Simulation summary

1. K2TlCl3 (space group Immm), (001) surface, 13.3 Å film: r²SCAN surface energy 0.29 J/m2
2. BaZrP2(11-20) surface (space group R-3m, rhombohedral), 3.9 Å slab: HSE06 (remark: doubtful: it includes the strain energy of another functional's geometry) surface energy 0.58 J/m2
3. Y4RuCu3(110) surface (space group P4/mmm, tetragonal), 7.2 Å slab: LDA (remark: doubtful: it includes the strain energy of another functional's geometry) surface energy 1.56 J/m2
4. Cd3ZnS3Se(010) surface (space group Cm, monoclinic), 6.1 Å slab: SevenNet-l3i5+D3(BJ) (machine-learned potential) surface energy 0.50 J/m2
5. Hg2Zn3Se3Te2(11-20) surface (space group R3m, rhombohedral), 4.2 Å slab: r²SCAN surface energy 0.17 J/m2
6. La3Bi2S(11-20) surface (space group P-3m1, trigonal), 6.7 Å slab: MACE-MPA-0 (machine-learned potential) surface energy 0.75 J/m2
7. ScRhAs(001) surface (space group Pnma, orthorhombic), 3.7 Å slab: PBEsol surface energy 1.66 J/m2
8. In2SeS(100) surface (space group Pmn21, orthorhombic), 10.1 Å slab: HISS+SOC (remark: doubtful: it includes the strain energy of another functional's geometry) surface energy 0.57 J/m2
9. Ba3Al2GeSi(010) surface (space group Imm2, orthorhombic), 12.5 Å slab: HSE06 (remark: doubtful: it includes the strain energy of another functional's geometry) surface energy 0.78 J/m2
10. TaV2Co5(100) surface (space group I4/mmm, tetragonal), 3.6 Å slab: r²SCAN (remark: doubtful: it includes the strain energy of another functional's geometry) surface energy 2.87 J/m2
11. Co2GaAl (space group Fm-3m), (110) surface, 6.0 Å film: MACE-MPA-0 (machine-learned potential) surface energy 1.78 J/m2
12. SrMoF6(110) surface (space group I4/m, tetragonal), 8.7 Å slab: AM05 (remark: doubtful: it includes the strain energy of another functional's geometry) surface energy 0.25 J/m2
13. Hf3NiGe2(001) surface (space group Pnma, orthorhombic), 10.2 Å slab: r2SCAN+rVV10 surface energy 2.17 J/m2
14. La4RhPd(101) surface (space group P4/mcc, tetragonal), 9.5 Å slab: WC (remark: doubtful: it includes the strain energy of another functional's geometry) surface energy 1.03 J/m2
15. VMnFeGa (space group F-43m), (110) surface, 8.0 Å film: r²SCAN (remark: doubtful) surface energy 1.73 J/m2
16. Fe2Pt4Ni3(110) surface (space group C2/m, monoclinic), 10.2 Å slab: PBEsol surface energy 2.43 J/m2
17. LaSeO3F(010) surface (space group P21/m, monoclinic), 3.7 Å slab: vdW-DF3-opt2 (remark: doubtful: it includes the strain energy of another functional's geometry) surface energy 0.53 J/m2
18. Sr2NiCu(10-10) surface (space group P63/mmc, hexagonal), 3.6 Å slab: PBEsol surface energy 0.87 J/m2
19. BaSn5Te6 (space group C2/m), (010) surface, 13.6 Å film: PBEsol surface energy 0.36 J/m2
20. K2Hg2AsSb(11-20) surface (space group P3m1, trigonal), 4.7 Å slab: HSE06 (remark: doubtful: it includes the strain energy of another functional's geometry) surface energy 0.27 J/m2
21. IrNiCu2(110) surface (space group P4mm, tetragonal), 5.5 Å slab: PBEsol surface energy 2.46 J/m2
22. KHSe3(001) surface (space group P-1, triclinic), 12.6 Å slab: PET-OMat-S (machine-learned potential) surface energy 0.11 J/m2
23. FePdSb4(010) surface (space group P21/c, monoclinic), 9.5 Å slab: TM (remark: doubtful: it includes the strain energy of another functional's geometry) surface energy 0.67 J/m2
24. BaSrPtSi (space group R3m), (11-20) surface, 8.5 Å film: r²SCAN surface energy 0.62 J/m2